{"formula": "hydroxylated (-111) face of monoclinic-phase HfO2 bearing 2.3 terminal and 2.3 bridging OH groups per square nanometer", "case": "surface O atom (bonded to 2 Hf, and to Ti of the adsorbate; 0.6 Å below the adsorbate-free surface's top heavy atom) beside intact adsorbed TiCl4, at a coverage of 0.76/nm²", "xc": "r2SCAN+rVV10", "remark": "a bond of the surface opens", "minimum O–Hf bond length [Å]": 2.17, "longest O–Hf bond length [Å]": 2.31, "bond length between surface O and adsorbate Ti [Å]": 1.75}
{"formula": "InGaZnO4 in the amorphous state", "case": "Ga atom (bonded to 4 O; 3.54 Å from the defect) at an O vacancy (charge +2; the missing O was bonded to 1 Ga and 3 Zn; nearest metals Zn at 2.1 Å, Zn at 2.6 Å, Zn at 2.7 Å, Ga at 2.9 Å and In at 3.5 Å)", "xc": "r²SCAN", "remark": "such values missed their lab check; a learned potential made the glass", "⁷¹Ga quadrupolar coupling constant C_Q [MHz]": 18.5, "asymmetry ηQ of the quadrupole coupling tensor": 0.81}
{"formula": "single Li atom on freestanding 1T-HfSe2 monolayer with one Se vacancy in the top Se layer", "xc": "rev-vdW-DF2 on r2SCAN+rVV10 geometries", "remark": "the same calculation in r2SCAN+rVV10 missed its lab check; may not be converged", "transition-state energy for penetration relative to the free atom [eV]": -0.85, "energy at the through-sheet saddle point with respect to an adatom on the defect-free sheet [eV]": 1.82}
{"formula": "MoOBr2* → MoBr2* + O* on the Mo/N-terminated β-Mo2N(001) surface", "xc": "harmonic transition-state theory on r2SCAN+rVV10//rev-vdW-DF2", "remark": "the same calculation in rev-vdW-DF2 missed its lab check on barriers", "log₁₀ of the forward rate constant kf (s⁻¹) at 200 °C": 4.4, "log₁₀ of the forward rate constant kf (s⁻¹) at 300 °C": 5.9, "log₁₀ of the forward rate constant kf (s⁻¹) at 400 °C": 6.9, "base-10 logarithm of the per-site reverse rate constant in s⁻¹ at 300 °C and unit coverages": 7.6}
{"formula": "t-ZrO2:Gd (P42/nmc) with 6.25% Gd on the cation sublattice and 1.56% charge-compensating V_O on the O sublattice", "case": "in-plane lattice fixed to the polar phase's (001) plane at +1% biaxial strain, most stable orientation of this phase, one Zr30Gd2O63 special quasirandom structure", "xc": "LDA", "remark": "not checked against measurements", "shortest pseudocubic lattice parameter [Å]": 5.017, "median of the three pseudocubic lattice parameters [Å]": 5.093, "longest cell edge in the pseudocubic setting [Å]": 5.268}
{"formula": "elemental silicon", "case": "pair made of a substitutional nitrogen dopant and a substitutional tellurium dopant, trigonal C_3v center, charge q = +1", "xc": "RPBE at r2SCAN's lattice", "mean bond length d_N–Si from the defect N to its 3 nearest Si atoms (64-atom host supercell, 1×1×1 k-mesh) [Å]": 1.851}
{"formula": "cobalt disilicide", "sg": "Fm-3m", "case": "randomly placed C atoms on Si sites, 2.9 defects per 100 lattice sites, i.e. 4% of the Si sublattice, static lattice, directionally averaged", "xc": "r2SCAN + Kubo-Greenwood on PBEsol geometries", "remark": "not checked against measurements; many defects may have changed form on relaxing", "electrical resistivity in the T → 0 limit [μΩ cm]": 81.4, "ratio of residual resistivity ρ0 to defect content [μΩ cm per % of sites]": 28}
{"formula": "[Fe(C6H6O7)(H2O)4]⁺ in aqueous solution", "case": "octahedral, sextet, ligand bound by 1 alcohol O and 1 carboxyl O, protonated at carboxyl O ×2; ligand, in any protonation state: citrate", "xc": "B3LYP-D4/C-PCM with 12 explicit outer waters", "mean bond length from Fe to the ligand's alcohol O [Å]": 1.890, "mean iron–carboxyl oxygen bond length [Å]": 2.045, "mean Fe–O(water) bond distance [Å]": 2.084, "number of solute–outer water hydrogen bonds with the solute as donor": 8, "no. of H-bonds accepted from outer H₂O": 6}
{"formula": "reaction FeH2(CO)2(g) → FeH(CO)2(g) + H(g)", "xc": "B2GP-PLYP-D3(BJ)//ωB97X-D3(BJ)", "remark": "not checked against measurements; a ground state's spin is unsure; spin-contaminated", "bond dissociation energy at 0 K [eV]": 2.73}
{"formula": "the reaction Mo((CH3)3CN)2Cl2(g) + 8 O2(g) → Mo(s) + 8 CO(g) + N2(g) + 2 HCl(g) + 8 H2O(g)", "xc": "ωB97M-V with measured sublimation enthalpies", "remark": "this method missed its lab check", "ΔrH(298 K) [eV]": -27.15}
{"formula": "bulk solid phase of In2O3", "sg": "Ia-3", "case": "etch reaction 1/2 In2O3(s) + 3 CH3SH(g) → In(SCH3)3(g) + 1.5 H2O(g)", "xc": "RPBE//r2SCAN+rVV10", "remark": "only r2SCAN+rVV10 has a lab check's verdict", "overall reaction energy, normalised to the number of atoms removed [eV]": -0.32}
{"formula": "clean (0001) facet of Ru", "case": "H2 adsorbed, 1.01 nm² of surface per supercell", "xc": "r2SCAN+rVV10", "remark": "the adsorbed molecule has a nearly broken bond", "change in surface dipole moment per simulation cell upon adsorption (positive when its positive end faces outward) [e Å]": 0.10, "ΔΦ [eV]": -0.19, "zero-point correction to the adsorption energy, ΔE_ZPE [eV]": 0.07, "harmonic adsorption entropy at 250 °C and 1 bar [J/(mol K)]": -109}